SiNF [Pca2₁, orthorhombic] | optB86b-vdW | magnetic moment per atom: 0.00 μB/atom
AlHgCu₂S₄ [I-42m, tetragonal] | r2SCAN meta-GGA | magnetic moment per atom: 0.00 μB/atom